Simulation summary

Crystal; Symmetry; Method; Result; observed
chalcopyrite MgSiAs2; I-42d; r2SCAN+rVV10; "density 3.63 g/cm^3; energy above the lowest-energy combination of other phases -22 meV per atom; cohesive energy of the solid 3.60 eV/atom"; -
rhombohedral Mn3WO6; R-3; r2SCAN+U; "density 6.18 g/cm^3; energy above the lowest-energy combination of other phases 14 meV per atom"; -
orthorhombic V3Mo2Ru; Cmmm; r2SCAN; "density 8.83 g/cm^3; energy above the lowest-energy combination of other phases 3 meV per atom; cohesive energy of the solid 5.50 eV/atom; DOS at EF 0.55 per eV per atom"; -
alpha-quartz-type FePO4; P3_121; r2SCAN; "density 3.01 g/cm^3; energy above the lowest-energy combination of other phases 10 meV per atom; cohesive energy of the solid 5.34 eV/atom"; density 3.05 g/cm³ (α)
trigonal Mg2CdS3; P-3m1; r2SCAN+rVV10; "density 3.87 g/cm^3; energy above the lowest-energy combination of other phases 29 meV per atom; cohesive energy of the solid 3.73 eV/atom"; -
triclinic Zr3SnO8; P1; r2SCAN; "density 6.07 g/cm^3; energy above the lowest-energy combination of other phases 33 meV per atom; cohesive energy of the solid 6.83 eV/atom"; -
monoclinic Ti5CN4; C2/m; r2SCAN; "density 5.31 g/cm^3; energy above the lowest-energy combination of other phases 2 meV per atom; cohesive energy of the solid 6.79 eV/atom; DOS at EF 0.33 per eV per atom"; -
Sc4Sb3S; Cmmm; r2SCAN+rVV10; "density 5.15 g/cm^3; energy above the lowest-energy combination of other phases 60 meV per atom; cohesive energy of the solid 4.87 eV/atom; DOS at EF 0.29 per eV per atom"; -
rhombohedral In3Te; R-3m; r2SCAN+rVV10; "density 6.81 g/cm^3; energy above the lowest-energy combination of other phases 48 meV per atom; cohesive energy of the solid 2.78 eV/atom; DOS at EF 0.38 per eV per atom"; -
MgHg2Se3; Imm2; r2SCAN; "density 6.46 g/cm^3; energy above the lowest-energy combination of other phases 17 meV per atom; cohesive energy of the solid 2.35 eV/atom"; -
tetragonal SrScPt; P4/nmm; r2SCAN; "density 6.69 g/cm^3; energy above the lowest-energy combination of other phases 4 meV per atom; cohesive energy of the solid 4.72 eV/atom; DOS at EF 0.98 per eV per atom"; -
triclinic Ca2Al3O6F; P-1; r2SCAN+rVV10; "density 3.09 g/cm^3; energy above the lowest-energy combination of other phases 26 meV per atom; cohesive energy of the solid 6.27 eV/atom"; -
ilmenite-type ZnSnO3; R-3; r2SCAN; "density 6.76 g/cm^3; energy above the lowest-energy combination of other phases 55 meV per atom; cohesive energy of the solid 4.37 eV/atom"; -
rhombohedral TlHfTe2; R-3m; r2SCAN+rVV10; "density 8.64 g/cm^3; energy above the lowest-energy combination of other phases 65 meV per atom; cohesive energy of the solid 4.18 eV/atom; DOS at EF 0.66 per eV per atom"; -
tetragonal NaAlS2; I-42d; r2SCAN; "density 2.10 g/cm^3; energy above the lowest-energy combination of other phases -56 meV per atom; cohesive energy of the solid 4.07 eV/atom"; -
SnS2; R-3m; r2SCAN+rVV10; "density 4.38 g/cm^3; energy above the lowest-energy combination of other phases -86 meV per atom; cohesive energy of the solid 3.73 eV/atom"; "SnS2 (P-3m1): cohesive energy 3.49 eV per atom (heats of formation); SnS2 (α): density 4.5 g/cm³"